| crystal | symmetry | case | theory | substitution energy [eV] |
|---|---|---|---|---|
| In3Pd4Mg | I4/mmm | point defect Cd_Mg, 1/4 substitution | hybrid DFT (HSE06) | 0.70 |
| Al3Ga2N3P2 | R3m | point defect Ge_P (next to 1 Al and 3 Ga), 1/8 substitution | DFT (PBEsol) | 1.34 |
| AgInTe2 | I-42d | Sb substituting for In, 1 in 10 | r²SCAN+rVV10 | 1.81 |
| CoAg2Cu | Pmm2 | Zn substituting for Cu, 1 in 8 | DFT (PBEsol) | -0.56 |